Computed values

Q: What does MACE-MPA-0+D3(BJ) (machine-learned potential) give for monoclinic Zn2Sn2AsP3 in C2?
A: The polycrystalline shear wave velocity is 2.577 km/s and the Debye characteristic temperature from elastic data is 301.2 K.

Q: What does PET-OMat-S (machine-learned potential) give for monoclinic PtLiAgH2 in C2/c (remark: doubtful: the cell and its end members may not have kept one structure)?
A: The enthalpy of mixing ΔH_mix from the Immm end members PtAg2H2 and PtLi2H2 is -1.674 meV per atom.

Q: What does PET-OMAD-S (machine-learned potential) give for tetragonal Sb2Ga2YN5 in I-4m2?
A: The highest Gamma-point phonon wavenumber of the calculated cell is 544.1 cm-1.

Q: What does PBE give for the (11-20) face of trigonal ZnSiN2 in P3m1 (9.1 Å film)?
A: The electron affinity (EA) is 4.01 eV.

Q: What does PBEsol give for rhombohedral PtTe in R-3m?
A: The electronic density of states near the Fermi level (within about 0.4 eV) is 0.462 states/eV per atom.

Q: What does LDA give for tetragonal NaFeAs in P4/nmm?
A: The electronic density of states near the Fermi level (within about 0.2 eV) is 0.501 states/eV per atom.

Task: estimate the PBE result for monoclinic Hf5Zr3Si8 in C2.
Answer: ΔEf -0.86 eV/atom

Q: What does PBEsol give for orthorhombic Al2GaN3 in Cmc21?
A: The crystal density is 4.261 g/cm3, the mean NN distance is 1.899 Å, the lattice parameter a is 9.403 Å, the unit cell dimension b is 5.427 Å, the c lattice constant is 5.062 Å and the mean separation ⟨d⟩ between aluminum and its 4 closest neighbors is 1.893 Å.

Q: What does PBE give for an ultrathin sheet of rhombohedral Hf2ZrS6 in R-3 (1 layer)?
A: The electron affinity (EA) is 5.20 eV.

Task: estimate the r2SCAN result for the (001) surface of Ti4VN5 in Immm (14.8 Å film).
Answer: E_surf 2.94 J/m^2

Q: What does HSE06 give for a (10-10)-oriented film of ZrS (about 12 Å thick, with Se for the outermost S)?
A: The WF is 3.76 eV.

Task: estimate the PET-OMAD-S (machine-learned potential) result for monoclinic TiPdSi2 in P21/m (remark: doubtful: it relaxed to a cell whose proportions differ from the given one's by over 8%).
Answer: bulk elastic modulus 144 GPa

Q: What does PBE give for monoclinic Al3PSbAs in Cm?
A: The ΔEf is -0.38 eV/atom.

Q: What does PBEsol give for a neutral N monovacancy in a sheet of ZrNCl (24-atom cell)?
A: The vertical height h between the lowest and highest atoms is 6.195 Å, the mean outward displacement of first-shell atoms from the defect site is 0.025 Å and the maximum displacement of a host atom from its unrelaxed position is 0.111 Å.

Q: What does SevenNet-l3i5 (machine-learned potential) give for a neutral Ar interstitial in wurtzite InAs in P63mc (36-atom cell, As-rich)?
A: The formation energy is 0.80 eV.

Task: estimate the rSCAN result for a Ru-for-Ir substitution in tetragonal IrRh2Sn in I4/mmm (1 in 8) (remark: doubtful).
Answer: electronic density of states near the Fermi level (within about 0.4 eV) 0.907 states/eV per atom

Task: estimate the optB88-vdW result for the (11-20) surface of Sn2SSe in R-3m (8.3 Å film).
Answer: valence band maximum below the vacuum level 4.65 eV

Q: What does PBEsol give for an ultrathin sheet of Hf3ZrSe5S3?
A: The average electron effective mass is 0.33 m0.

Task: estimate the PBE result for a neutral Si monovacancy in cubic CoNi3Si8 in Pm-3m (24-atom cell).
Answer: electronic density of states near the Fermi level (within about 0.4 eV) 0.261 states/eV per atom

Task: estimate the r2SCAN+D3(BJ) result for a Fe-for-Zn substitution in hexagonal ZnIn2S4 in P63mc (1 in 6).
Answer: energy of substitution 0.98 eV

Q: What does PBEsol give for a neutral P monovacancy in enargite-type Cu3PSe4 (32-atom cell, from the pure elements)?
A: The formation energy is 1.75 eV.

Task: estimate the PBEsol result for a Bi-for-Ge substitution (next to 3 C and 1 Si) in trigonal Ge2Si9C in P3m1 (1 in 6) (remark: doubtful: the average over energy may be far from the value at the Fermi level itself, and can even change the other way).
Answer: electronic density of states near the Fermi level (within about 0.4 eV) 0.096 states/eV per atom

Q: What does r2SCAN give for the (010) surface of NbMo2 in Fmmm (6.8 Å film)?
A: The WF is 4.70 eV.

Task: estimate the optB86b-vdW result for a sheet of 1T-HfS2 in P-3m1 (3 layers).
Answer: valence band maximum below the vacuum level 6.49 eV